formula  space group  functional  electronic contribution to the dielectric constant  minimum optical vibrational frequency [cm-1]  top of the phonon spectrum at Γ with the LO–TO correction applied [cm-1]  Pekar factor 1/ε_∞ − 1/ε_0
Li₄NCl  R3̄m  DFT (r2SCAN)  3.68  138  705  0.160